Calculated properties

r2SCAN+rVV10 predicts that w-AlN:In with In at 8.33% of cation sites ((0001) film, equibiaxial strain -3%, one SQS realization (Al$_{44}$In$_4$N$_{48}$), lowest unconstrained path found for polarization switching in 48 f.u.) (remark: not checked against measurements) has an activation barrier for ferroelectric switching of 104.4 meV per formula unit.
PBEsol gives polar orthorhombic (Pca21) Hf$_{0.5}$Zr$_{0.5}$O$_2$ with Yb on 6.25% of the cation sites and compensating vacancies on 1.56% of the O sites (zero stress, single Hf$_{15}$Zr$_{15}$Yb$_2$O$_{63}$ SQS, homogeneous polarization switching via the tetragonal phase) (remark: not checked against measurements) an activation barrier for ferroelectric switching of 43.2 meV per formula unit, an energy offset of the reversed-polarization state from the starting state, without dopant migration of 11.2 meV per formula unit and a ½ΔP on switching, c-axis component of 49.9 μC cm⁻².
PBEsol predicts that polar orthorhombic (Pca21) HfO2 with In on 12.5% of the cation sites and Nb on 12.5% of the cation sites (stress-free, one quasi-random Hf24In4Nb4O64 cell, lowest unconstrained path found for polarization reversal in 32 formula units) (remark: not checked against measurements; the saddle is unconfirmed) has an activation barrier for ferroelectric switching of 47.6 meV per formula unit.
PBEsol predicts that polar orthorhombic (Pca21) HfO$_2$ with Al on 6.25% of the cation sites and compensating vacancies on 1.56% of the O sites ((001) film, equibiaxial strain -3%, one SQS realization (Hf$_{30}$Al$_2$O$_{63}$), lowest unconstrained path found for polarization switching in 32 f.u.) (remark: not checked against measurements; the path passes a structure below both polar states) has an activation barrier for ferroelectric switching of 34.2 meV per formula unit.
HSE06 on r2SCAN+rVV10 geometries predicts that carbon-doped Hf$_{0.5}$Zr$_{0.5}$O$_2$ in the polar Pca2_1 phase, C on 6.25% of cation sites (zero stress, single Hf$_{15}$Zr$_{15}$C$_2$O$_{64}$ SQS, homogeneous polarization switching via the tetragonal phase) (remark: not checked against measurements; the tetragonal structure is distorted) has an activation barrier for ferroelectric switching of 123.8 meV per formula unit.
HSE06 on r2SCAN+rVV10 geometries predicts that silicon-doped Hf$_{0.5}$Zr$_{0.5}$O$_2$ in the polar Pca2_1 phase, Si on 6.25% of cation sites ((001) film, equibiaxial strain -2%, one SQS realization (Hf$_{15}$Zr$_{15}$Si$_2$O$_{64}$), lowest unconstrained path found for polarization switching in 32 f.u.) (remark: not checked against measurements; the path passes a structure below both polar states) has an activation barrier for ferroelectric switching of 2.4 meV per formula unit.
r2SCAN+rVV10 predicts that polar orthorhombic (Pca21) ZrO$_2$ ((001) film at +2% in-plane biaxial strain, single-domain switching, polar and nonpolar (spacer) layers trading places) (remark: not checked against measurements) has an activation barrier for ferroelectric switching of 40.3 meV per formula unit and a ½ΔP on switching, c-axis component of 45.5 μC cm⁻².
r2SCAN+rVV10 gives w-Al$_{0.75}$Sc$_{0.25}$N:B with B at 4.17% of cation sites (σ = 0, Al$_{34}$Sc$_{12}$B$_2$N$_{48}$ SQS (one configuration), homogeneous P reversal, wurtzite → h-BN-like → inverted wurtzite) (remark: not checked against measurements) an activation barrier for ferroelectric switching of 127.7 meV per formula unit and an energy offset of the reversed-polarization state from the starting state, without dopant migration of 0.7 meV per formula unit.
PBEsol gives HfO$_2$:(La,Ta) in the polar Pca2₁ phase, on 6.25% and 6.25% of cation sites respectively (zero stress, single Hf$_{28}$La$_2$Ta$_2$O$_{64}$ SQS, homogeneous polarization switching via the tetragonal phase) (remark: not checked against measurements) an activation barrier for ferroelectric switching of 54.6 meV per formula unit, an energy offset of the reversed-polarization state from the starting state, without dopant migration of -5.7 meV per formula unit and a ½ΔP on switching, c-axis component of 52.2 μC cm⁻².
r2SCAN+rVV10 predicts that polar orthorhombic (Pca21) Hf$_{0.5}$Zr$_{0.5}$O$_2$ (ε = 0% (biaxial), (111) film, Hf$_{16}$Zr$_{16}$O$_{64}$ SQS supercell, uniform P reversal, spacer and polar layers trading places) (remark: not checked against measurements; another path to the same state is lower) has an activation barrier for ferroelectric switching of 90.6 meV per formula unit.
r2SCAN gives wurtzite GaN with 33.3% Zn and 16.7% Ta on the cation sublattice (stress-free, one Ga$_{24}$Zn$_{16}$Ta$_8$N$_{48}$ SQS, most favourable unconstrained ferroelectric reversal path identified in a cell of 48 f.u.) (remark: not checked against measurements) an activation barrier for ferroelectric switching of 51.4 meV per formula unit.
r2SCAN gives w-AlN:Sc with Sc at 8.33% of cation sites (σ = 0, Al$_{44}$Sc$_4$N$_{48}$ SQS (one configuration), homogeneous P reversal, wurtzite → h-BN-like → inverted wurtzite) (remark: not checked against measurements) an activation barrier for ferroelectric switching of 191.7 meV per formula unit and an energy offset of the reversed-polarization state from the starting state, without dopant migration of 0.0 meV per formula unit.